Crystal  Space group  Case  Theory  Remark  Result
Ba2ZrSnO6  P4/mmm  -  GGA-PBEsol  doubtful  direction-averaged hole mass m_h (harmonic mean) 1.334 m_e
orthorhombic MgSiN2  -  (010) plane strained biaxially by -1%  RPBE  -  direction-averaged hole mass m_h (harmonic mean) 1.429 m_e
orthorhombic Sb2Se3  -  (100) plane strained biaxially by +3%  PBE+D3(BJ)  -  direction-averaged hole mass m_h (harmonic mean) 0.510 m_e; energy relative to the unstrained structure 11.01 meV per atom; ⟨σ_∥⟩ (tension positive) 2.125 GPa
PbFCl-type BaFI  -  -0.8% uniaxial strain parallel to [100]  GGA-PBEsol  -  direction-averaged hole mass m_h (harmonic mean) 0.850 m_e; energy relative to the unstrained structure 0.239 meV per atom; σ (uniaxial, tension positive) -0.320 GPa
tetragonal MgTiO3  I4/mcm  -  PBE+U  doubtful  direction-averaged hole mass m_h (harmonic mean) 0.718 m_e
Ruddlesden–Popper Ba3Zr2O7  -  -  GGA-PBE  doubtful  direction-averaged hole mass m_h (harmonic mean) 1.425 m_e
monoclinic TiSi2O6  C2  -  GGA-PBE  -  direction-averaged hole mass m_h (harmonic mean) 2.665 m_e
tetragonal LaBiGa2O6  P4/mmm  -  mBJ  doubtful  direction-averaged hole mass m_h (harmonic mean) 1.436 m_e
beta-quartz GeO2  P6222  at 12 GPa  GLLB-SC  -  direction-averaged hole mass m_h (harmonic mean) 2.855 m_e
monoclinic ordered InSe0.5S0.5  Pm  (001) plane strained biaxially by -1.2%  PBE+D3(BJ)  -  direction-averaged hole mass m_h (harmonic mean) 0.217 m_e; energy relative to the unstrained structure 2.163 meV per atom; ⟨σ_∥⟩ (tension positive) -1.013 GPa
B3NAs2  Imm2  -  WC  doubtful: the gap is so narrow that the bands may be inverted  direction-averaged hole mass m_h (harmonic mean) 0.252 m_e
monoclinic AsAl2BN4  Pm  -  LAK  -  direction-averaged hole mass m_h (harmonic mean) 1.287 m_e
orthorhombic BPO4  I222  uniaxial ε_[100] = +3%, ε_⊥ = 0  PBE+D3(BJ)  doubtful  direction-averaged hole mass m_h (harmonic mean) 3.506 m_e
tetragonal Pb3HfTi2O9  P4/mmm  -  GGA-PBEsol  -  direction-averaged hole mass m_h (harmonic mean) 0.417 m_e
monoclinic ZrTiN2O  Cc  under biaxial strain of -3% in the (001) plane, other dimensions fixed  DFT-LDA  -  direction-averaged hole mass m_h (harmonic mean) 1.550 m_e
HfGeTi2O8  Pmm2  +0.75% shear strain between [010] and [001]  DFT-LDA  -  direction-averaged hole mass m_h (harmonic mean) 2.284 m_e